reaction Ru(C2H5)Cp(CO)2* → Ru(CH3CH)Cp(CO)2* + H* on Ru(0001)
functional: rev-vdW-DF2
d(C–H) at the transition state for the bond being cleaved: 1.46 Å
abs(ν_imag) at the TS, rigid slab: 719 cm⁻¹
Q_ads^TS (Bader, net): -0.85 e
ZPE correction to the forward barrier: -0.17 eV